DFT results

[vdW-DF2] Sc3Zn2Sn in P4/mmm (remark: doubtful: it includes the strain energy of another functional's geometry): formation energy per atom = -0.35 eV atom⁻¹
[TM] B19 VPt: formation energy per atom = -0.55 eV atom⁻¹
[DFT-r2SCAN] Ca2AlNbO6 in I4/m: formation energy per atom = -3.27 eV atom⁻¹
[DFT (LDA)] monoclinic Ba2 Cu2 Hf1 S4 Se1 in No. 12 (remark: doubtful: it includes the strain energy of another functional's geometry): formation energy per atom = -1.51 eV atom⁻¹
[PET-MAD-S 1.6 (machine-learned potential)] orthorhombic Ag1 As4 Ba4 Li3 in No. 44: formation energy per atom = -1.14 eV atom⁻¹
[N12] tetragonal Hg1 Pb1 S2 in No. 115: formation energy per atom = -0.14 eV atom⁻¹
[DFT-PBEsol] hexagonal Li1 Na2 Sb1 in No. 194: formation energy per atom = -0.50 eV atom⁻¹
[BEEF-vdW] rhombohedral Au1 Sb1 Sn2 in No. 160 (remark: doubtful: it includes the strain energy of another functional's geometry): formation energy per atom = 0.01 eV atom⁻¹
[GAM] InAg4Sn in C2/m (remark: doubtful: it relaxed to a cell whose proportions differ from the given one's by over 8%): formation energy per atom = -0.05 eV atom⁻¹
[r²SCAN+rVV10] orthorhombic Mg1 O4 Sn1 Zn1 in No. 74 (remark: doubtful: it includes the strain energy of another functional's geometry): formation energy per atom = -2.19 eV atom⁻¹
[DFT (LDA)] triclinic Al1 Ga1 Hg1 S3 Se1 in No. 1: formation energy per atom = -0.74 eV atom⁻¹
[RPA@r²SCAN] tetragonal Ba1 S3 Ti1 in No. 99: formation energy per atom = -1.92 eV atom⁻¹
[r²SCAN+rVV10] monoclinic Br1 Ga1 S1 in No. 12: formation energy per atom = -1.00 eV atom⁻¹
[r²SCAN+rVV10] monoclinic Ga1 In1 Se2 in No. 15: formation energy per atom = -0.58 eV atom⁻¹
[DFT-HSE06] hexagonal Al1 Ta2 in No. 189: formation energy per atom = -0.09 eV atom⁻¹ [measured: Al1 Ta2 (P42/mnm): formation enthalpy = -34.2 kJ/mol (298 K, Knudsen effusion mass spectrometry)]
[TM] hexagonal Hf2 N6 Ti1 Zr3 in No. 189: formation energy per atom = -1.81 eV atom⁻¹